| compound | system | theory | remark | result |
|---|---|---|---|---|
| a free-standing (001) film of 6 cation layers cut from polar orthorhombic (Pca21) ZrO2 | polar axis c, with 1 × (O replaced by NH) on each face per 27 Å² cell, faces named by its polarization as cut | r2SCAN on r2SCAN+rVV10 geometries | not checked against measurements; the film left that phase as it relaxed, and what it became depends on the search; rough, as the bare film leaves this phase | reaction energy relative to the bare film per O replaced by NH, with NH₃ consumed and H₂O released (negative if favorable) 0.900 eV |
| vacuum-separated Hf₀.₅Zr₀.₅O₂ (001) slab containing 6 cation planes and constructed from the non-centrosymmetric orthorhombic structure (space group Pca2_1) | polar axis c, Hf and Zr in alternate planes, with 1 × (O replaced by N on the positive face and H⁺ added on the negative face) per 26 Å² cell | PBEsol on r2SCAN+rVV10 geometries | not checked against measurements; rough, as the bare film leaves this phase | ΔE per added surface charge pair vs. the bare slab (NH₃ consumed, H₂O released, ΔE < 0 is favorable) 2.301 eV |